Crystal & Space group & System & Method & Remark & Result \\
\hline
ordered GaSe$_{0.75}$S$_{0.25}$ & P3m1 & - & optB88-vdW & - & calculated widest gap in the density of states around E$_{F}$ 0.764 eV; calculated electronic gap between occupied and empty levels 0.764 eV \\
(111) fluorite-type CoSi$_{2}$ surface & - & 9.2 Å thick film & PBEsol & - & nearest-neighbor distance averaged over all atoms 2.287 Å; separation of the film's two opposite outermost atomic planes 7.599 Å; shortest interatomic distance 2.271 Å \\
TiSnS2Se2 & Pm & sheet, 4 layers & r2SCAN+D3(BJ)-ATM & - & calculated band gap E$_{g}$ 0.0 eV \\
germanane (GeH) & P$\bar{3}$m1 & 2D slab, 1L & r2SCAN+rVV10 & - & energy of cleavage 0.2 J m⁻² \\
Cd$_{3}$Th & - & thin (0001)-oriented layer, ~10 Å thick & PBEsol+SOC & - & average DOS within approximately ±0.2 eV of the Fermi level 0.711 states/eV per atom \\
AsIn$_{4}$PSb$_{2}$ & P3m1 & Sb$_\text{As}^{×}$, biaxially strained by -0.75% in the (0001) plane (ordered-cell indices), supercell of 32 atoms, chemical potentials of the pure elements & MACE-MPA-0 (machine-learned potential) & - & formation enthalpy 0.4 eV \\
Ga$_{4}$S$_{2}$SeTe & P3m1 & Bi$_\text{Te}$, site fraction 1/4 & SevenNet-0+D3(BJ) (machine-learned potential) & - & substitutional energy 0.8 eV \\
Li3YBi2 & P-3m1 & (10-10) surface, 4.0 Å film & PBE & - & nearest-neighbor distance averaged over all atoms 2.893 Å; separation of the film's two opposite outermost atomic planes 3.147 Å; shortest interatomic distance 2.802 Å \\
(010) MoPt2-type Ni$_{2}$V surface & - & 8.8 Å thick film & LDA & - & electron work function 4.7 eV \\
BiLiO$_{2}$ & Pmm2 & F$_\text{i}^{×}$, biaxially strained by +4.5% in the (100) plane (ordered-cell indices), supercell of 32 atoms, chemical potentials of the pure elements & SevenNet-l3i5+D3(BJ) (machine-learned potential) & - & formation enthalpy -3.8 eV \\
Sc4InN5 & I4/m & (001) surface, 4.5 Å film & LDA & - & electron affinity χ 2.9 eV \\
O$_{6}$PbSrTi$_{2}$ & I$\bar{4}$2m & - & PBE & doubtful & hole eff. mass (directional harmonic avg.) 1.146 m₀ \\
lacunar spinel GaSe$_{8}$Ta$_{4}$ & - & V$_\text{Se}^{×}$ (3-fold site), pure-element reservoirs, 26-atom supercell & PET-OMAD-S (machine-learned potential) & - & formation enthalpy 3.5 eV \\
(001) NiO$_{2}$Sr surface & Cmcm & 3.7 Å thick film & PBEsol & - & average DOS within approximately ±0.2 eV of the Fermi level 0.748 states/eV per atom; spin polarization ratio near the Fermi energy -95.17 %; largest on-site spin moment 0.660 μ_B \\
(001) Co$_{5}$Ni surface & P2/m & 12.0 Å thick film & SevenNet-l3i5 (machine-learned potential) & - & surface formation energy 2.0 J m⁻² \\
ordered W$_{0.5}$Mo$_{0.5}$Al$_{5}$ & P312 & Cd$_\text{Al}$ (site 2 of 5), site fraction 1/30 & PBE & - & a-axis length 4.941 Å; length of lattice vector c 8.898 Å; average of the 12 shortest interatomic distances from the doping site 2.857 Å; change in average atomic volume 1.337 % \\